Calculated properties

Crystal; System; Functional; Remark; Zn 2p3/2 relative binding energy (substrate line set to zero) [eV]
hydroxylated (0001) slab of wurtzite ZnO (bridging OH: 5.6 nm⁻²); "surface Zn atom (bonded to 3 O, and to Cl of the adsorbate; 1.4 Å below the adsorbate-free surface's top heavy atom; Zn-O 1.95 to 1.97 Å, Zn-adsorbate Cl 2.44 Å) beside intact adsorbed HfCl4, areal coverage of 0.92 per square nanometer"; HSE06 ΔSCF on r²SCAN+rVV10 geometries; "its lab check passed, but had no case like this; the slab has an unscreened polarization field; the slab's own field lowers the top's lines by roughly 0.2 eV against the substrate's; a bond of the surface opens"; 0.84